Computed values

FeMnSiO₄ (Cmc2₁, orthorhombic) was studied in hybrid DFT (HSE06), where its formation energy equals -2.20 eV/atom.